When the gas-phase reaction Pt(MeCp)Me3 → PtMe3 + MeCp is calculated with ωB97M-V//PBE0-D3(BJ) (remark: not checked against measurements), the bond dissociation energy at 298 K (as an enthalpy) is 304.5 kJ mol⁻¹, the reaction free energy at 298 K and 1 bar is 239 kJ mol⁻¹, the reaction free energy at 500 K and 1 bar is 194 kJ mol⁻¹ and the reaction free energy at 700 K and 1 bar is 150 kJ mol⁻¹.
When the reaction Si2Cl6 → Si2Cl5* + Cl* at a full inhibitor layer of (dimethylamino)trimethylsilane (bound by SiMe3(NMe2) → SiC5H14N* + ½ H2; 2.0 per nm²) on bare W(110) (1.48 nm² cell, gas at 10 Pa) is calculated with transition-state theory on r²SCAN+rVV10 (remark: not checked against measurements; from a constrained structure, not a true saddle; other bonds change too; the inhibitors move aside, over an unknown barrier; the rate leaves out the wait in a deeper state, so may be far too fast; the top may be a constrained point on the way into the layer; with estimated vibrations), the log10 of the site-normalised net rate (s⁻¹) at 250 °C, parallel reactions not considered is -9.4, the log10 of the site-normalised net rate (s⁻¹) at 400 °C, parallel reactions not considered is -7.5 and the log10 of the site-normalised net rate (s⁻¹) at 550 °C, parallel reactions not considered is -6.3.
We ran r2SCAN on the Al_Ga–Si_Ga pair in InGaZnO4 in P2/m, monoclinic (+1 charge state, Ga and Zn arranged in ordered rows) (remark: such values missed their lab check) and found that its initial-state chemical shift of the oxygen 1s binding energy for one atom 1.3 Å from the centre of the defect, referenced to the perfect lattice is 0.45 eV, its initial-state chemical shift of the oxygen 1s binding energy for one atom 1.5 Å from the centre of the defect, referenced to the perfect lattice is -0.44 eV, its O 1s core-electron binding energy shift ΔCEBE referenced to defect-free bulk (initial-state model, mean of 2 atoms at a distance of 2.5 Å from the defect centre) is 0.75 eV, its O 1s core-electron binding energy shift ΔCEBE referenced to defect-free bulk (initial-state model, mean of 2 atoms at a distance of 2.6 Å from the defect centre) is 0.25 eV, its initial-state chemical shift of the oxygen 1s binding energy for one atom 3.3 Å from the centre of the defect, referenced to the perfect lattice is 0.70 eV and its initial-state chemical shift of the oxygen 1s binding energy for one atom 3.4 Å from the centre of the defect, referenced to the perfect lattice is 0.10 eV.
When the mean line of the regular Si atoms inside the Si in a stack of Si(001)-supported HfO2/SiO2 containing La dopants is calculated with PBEsol ΔSCF on HSE06 geometries (remark: one small model of the interface), the binding-energy separation between the Si 2p core level and the VBM of Si (calibrated with one measured line) is 99.59 eV.
We ran PBEsol ΔSCF on r²SCAN+rVV10 geometries on an N atom (bonded to 2 C and Zr, and to Hf of the surface) of intact adsorbed ZrCp(NMe2)3 on (-111)-oriented monoclinic HfO2 after surface hydroxylation (2.3 × 10¹⁴ terminal and 2.3 × 10¹⁴ bridging OH groups/cm²) (adsorption density 0.76 nm⁻²) (remark: not checked against measurements) and found that its ΔEB(N 1s) vs. gas-phase CpZr[N(CH3)2]3 (N bonded to 2 C and Zr) is 0.09 eV.
When the elementary step *MoO(N(CH3)2) → *MoO + *N(CH3)2 on the (321) surface of molybdenum is calculated with r²SCAN+rVV10//rev-vdW-DF2 (remark: this method puts whole depositions too far uphill), the reaction energy with each species adsorbed separately is -0.54 eV.
We ran TASK on O vacancy with added N near the amorphous HfO2/amorphous InGa3Zn2O8 interface (at a depth of 1.0 Å in amorphous HfO2 from interface 1) (remark: one site in one model; shallow levels aren't counted; includes a wider rearrangement of the stack) and found that its most stable defect charge state with the Fermi energy at the amorphous InGa3Zn2O8 valence-band edge is 4 e and its defect charge state with the Fermi level at the conduction band edge of amorphous InGa3Zn2O8 is -1 e.
We ran HSE06 on the P_Si–V_Si pair in α-quartz SiO2 in P3221, trigonal (charge 0, spin 1/2, about C1 symmetry, nucleus: O with 1 O at 1.33 Å and 1 Si at 1.69 Å, part of the defect, 1.33 Å from the atom with the most spin) and found that its site-projected net spin of p character (PAW sphere) is 0.206 electrons.
When a vacancy of Si next to interstitial Cl in diamond cubic Si in Fd-3m (in its lowest form at each charge) is calculated with HSE06, the formation energy change ΔE_form at the VBM for defect charge +2 and a -1.5% hydrostatic change in cell volume is 101 meV, the formation energy change ΔE_form at the VBM for defect charge +2 and a +1.5% hydrostatic change in cell volume is -104 meV, the formation energy at -1% strain under [110] uniaxial stress relative to the unstrained crystal, charge state +2, energetically most favourable orientation, Fermi level at the valence band maximum is 152 meV and the formation energy at +1% strain under [110] uniaxial stress relative to the unstrained crystal, charge state +2, energetically most favourable orientation, Fermi level at the valence band maximum is 25 meV.
When the solute Au on the (0001) surface of Ru in P63/mmc (unreconstructed, with the A step (close-packed, with a square microfacet), on the vicinal (01-19) surface with terraces 10.5 Å wide on average, between A and B steps in turn, one Au per 8.1 Å of step, relative to Au in place of a top-layer Ru atom in the terrace's middle) is calculated with r²SCAN+rVV10 on rescaled PBEsol geometries (remark: not checked against measurements), the E_site (solute replacing Ru at the step edge) is -0.30 eV, the site energy of the solute embedded in the lower terrace in place of a top-layer ruthenium atom at the step foot is 0.49 eV, the site energy E_site as an adatom attached to the step edge (bulk reference for the extra host Ru atom) is -0.21 eV and the energy of the terrace adatom site, with the extra Ru atom at its bulk chemical potential is 0.59 eV.
When the reaction RuO4 → RuO4* (in which the surface's Si-N bond parts) at a full inhibitor layer of butyltrihydroxysilane (bound by Si(nBu)(OH)3 + NH2* → SiC4H11O3* + NH3; 3.4 per nm²) on amorphous Si3N4 with 4.3 NH2 and 4.3 NH per nm² (1.16 nm² cell, gas at 10 Pa) is calculated with transition-state theory on optB88-vdW//r²SCAN+rVV10 (remark: not checked against measurements; a structure isn't fully relaxed; from a constrained structure, not a true saddle; its edge-sharing tetrahedra may be unusually reactive; its electronic state is in doubt; one patch of a glass that a learned potential made; the slab has a lower form; with estimated vibrations), the decadic logarithm of the rate coefficient in s⁻¹ for reaction out of the adsorbed state at 250 °C is -20.0.
We ran r²SCAN+rVV10//rev-vdW-DF2 on the reaction COOH* → COH* + O* on Cu(111) (remark: not checked against measurements) and found that its reaction energy with each species adsorbed separately is 1.20 eV.
We ran B3LYP-D4/C-PCM on the aqueous species SiH(GeH3)2–SiH3 (reactant, before attack at the bond written as a dash) and found that its distance between the central Si and the leaving Si is 2.343 angstrom.
When a Ga atom (bonded to 4 O; 3.71 Å from the defect) at an O vacancy holding one H (charge +1; as H on metal; the missing O was bonded to 4 In; nearest metals In at 2.1 Å, In at 2.2 Å, In at 2.3 Å, Ga at 3.3 Å and In at 3.6 Å) in amorphous indium gallium oxide with an atomic In:Ga ratio of 1:2 is calculated with LAK on r²SCAN geometries (remark: such values missed their lab check; a learned potential made the glass), the nuclear quadrupole coupling constant C_Q of ⁷¹Ga is 21.7 MHz.
We ran ωB97M-V//ωB97X-D3(BJ) on the gas-phase dissociation Hf(CH2SiMe3)Cl3⁻ → Hf(CH2SiMe3)Cl2 + Cl⁻ (remark: not checked against measurements) and found that its ΔE_diss(0 K) is 2.67 eV.
When interstitial F in Ta3N5 in Cmcm is calculated with HSE06, the shortest F–Ta separation, defect charge -1 is 2.15 angstrom.
When gaseous BFI2⁺ (doublet, rearranged, cation of: fluorodiiodoborane) is calculated with ωB97X-D3(BJ), the harmonic vibrational wavenumber (mode 1 of 6, in increasing order) is 124 1/cm, the harmonic vibrational wavenumber (mode 2 of 6, in increasing order) is 229 1/cm, the harmonic vibrational wavenumber (mode 3 of 6, in increasing order) is 376 1/cm, the harmonic vibrational wavenumber (mode 4 of 6, in increasing order) is 398 1/cm, the harmonic vibrational wavenumber (mode 5 of 6, in increasing order) is 615 1/cm and the harmonic vibrational wavenumber (mode 6 of 6, in increasing order) is 1479 1/cm.
When an In atom (with a share of the trapped electrons; neighbours O at 2.10, 2.16, 2.23 and 2.34 Å; nearest metal In at 2.74 Å; 4.59 Å from the defect) at interstitial H (charge -1; as a hydroxyl; nearest metals Ga at 2.5 Å, In at 2.6 Å, In at 2.7 Å, Ga at 2.8 Å and In at 3.1 Å) in a-InGaZnO (In:Ga:Zn = 4:1:1) is calculated with r2SCAN (remark: such values missed their lab check, which had only other elements; a learned potential made the glass; metals trap two of the electrons, and in HSE06 such forms are almost never as stable as charge +1; includes a lasting rearrangement of the glass; the sign means little, as η is near 1), the indium-115 quadrupolar coupling C_Q is 263 MHz and the η (EFG) is 0.96.
When the reaction [C4H8O]H* + Ru(EtCp)2 → [C4H8O]Ru(EtCp)* + EtCpH (Ru(EtCp)2 = bis(ethylcyclopentadienyl)ruthenium) at a full inhibitor layer of butanal (bound by butanal + H* → C4H9O*; 3.0 per nm²), less one molecule per cell, on hydroxylated ZrO2(-111) in the monoclinic phase, with 4.5 bridging OH/nm² (1.33 nm² surface unit cell, gas-phase pressure of 10 Pa) is calculated with transition-state theory on optB88-vdW//r²SCAN+rVV10 (remark: not checked against measurements; an unconfirmed saddle; with estimated vibrations), the decadic logarithm of the rate coefficient in s⁻¹ for reaction out of the adsorbed state at 250 °C is -12.1.
When the Au_C defect in β-SiC (charge +3, defect conc. 1E20 cm-3, w/o free-carrier scattering) is calculated with PBEsol (partly with r²SCAN force constants) + T-matrix and Boltzmann transport (remark: the same calculation in r2SCAN missed its lab check on dopants that give free carriers; the defect's scattering is probably a little low; from a small supercell, whose images affect the defect strongly), the κL (300 K, boundary MFP 20 nm) is 28.5 W/mK, the κL (300 K, boundary MFP 100 nm) is 62.0 W/mK and the κL (300 K, boundary MFP 1000 nm) is 102 W/mK.
We ran HSE06 on Ti on Hf's site in a stack of monoclinic HfO2(010) between Mo(110) electrodes with 5.6 more O per nm² (3.2 Å from the electrode's outer plane at interface 1, in the monoclinic HfO2, at a site bonded to 7 O, 9.4×10¹³ per cm²) (remark: one site in one model) and found that its change in the electrode's Bader electron count caused by the defect is -0.04 and its QTAIM atomic charge of Ti is 2.40 e.
We ran r2SCAN on an O atom (bonded to 3 In and 1 Ga; 3.45 Å from the defect) at interstitial H (charge -1; as a hydroxyl; nearest metals In at 2.6 Å, In at 2.6 Å, Zn at 2.7 Å, Zn at 2.8 Å and Zn at 3.0 Å) in a-InGaZnO (In:Ga:Zn = 2:1:2) (remark: not checked against measurements; a learned potential made the glass; it may ionize in a larger cell; metals trap two of the electrons, and in HSE06 such forms are almost never as stable as charge +1; includes a lasting rearrangement of the glass; without the cell's charged background, about 0.2 eV higher per unit of positive charge; with the core hole its sign may differ) and found that its initial-state ΔBE(O 1s) vs. the O mean in the defect-free film is 0.16 eV and its initial-state O 1s core-level binding energy shift relative to the same atom in the defect-free structure is 0.18 eV.